First-principles data

[r2SCAN+SOC] tetragonal BiAg₃Se₄ in I4̄2m, sodium substitutional on silver (NaAg) (site 1 of 2), sublattice concentration 1/12: near-Fermi-level density of states (DOS, window half-width ≈ 0.4 eV) = 0.510 states/eV per atom
[rev-vdW-DF2] monoclinic Y₃GeTe₂ in C2/m: near-Fermi-level density of states (DOS, window half-width ≈ 0.4 eV) = 0.333 states/eV per atom
[optPBE-vdW] hexagonal Ga₂In₃Ba₃ in P6₃/mmc, neutral missing barium atom (VBa) (14-fold site), cell size N_atoms = 32: near-Fermi-level density of states (DOS, window half-width ≈ 0.4 eV) = 0.568 states/eV per atom
[MS0] ZrAuGa2 in P4/mmm, neutral Ga vacancy, 32-atom cell: near-Fermi-level density of states (DOS, window half-width ≈ 0.4 eV) = 0.424 states/eV per atom
[DFT-HSE06] hexagonal AlCuTi in P6̄m2: near-Fermi-level density of states (DOS, window half-width ≈ 0.4 eV) = 0.529 states/eV per atom
[r2SCAN+rVV10] tetragonal CoIrCaSi₂ in I4̄m2: near-Fermi-level density of states (DOS, window half-width ≈ 0.4 eV) = 0.348 states/eV per atom
[DFT-HSE06] tetragonal Bi₂AgSbTe₄ in I4/mmm: near-Fermi-level density of states (DOS, window half-width ≈ 0.4 eV) = 0.392 states/eV per atom
[r2SCAN+SOC] tetragonal AuPt₂La₂ in P4/mbm: near-Fermi-level density of states (DOS, window half-width ≈ 0.4 eV) = 0.542 states/eV per atom
[DFT-HSE06] Sc8As3SeS4 in R-3m, Te substituting for S (site 1 of 2), 1 in 8: near-Fermi-level density of states (DOS, window half-width ≈ 0.4 eV) = 0.356 states/eV per atom
[DFT-HSE06] trigonal V₃TiC₂P₂ in P3m1: near-Fermi-level density of states (DOS, window half-width ≈ 0.4 eV) = 0.275 states/eV per atom
[DFT-HSE06] tetragonal ZnNi₂Y₃ in P4/mmm, neutral hydrogen interstitial defect (Hᵢ), cell size N_atoms = 24: near-Fermi-level density of states (DOS, window half-width ≈ 0.4 eV) = 0.489 states/eV per atom
[DFT-r2SCAN] cubic CsTe₂O₆ in Fd3̄m, neutral missing tellurium atom (VTe), cell size N_atoms = 36: near-Fermi-level density of states (DOS, window half-width ≈ 0.4 eV) = 0.529 states/eV per atom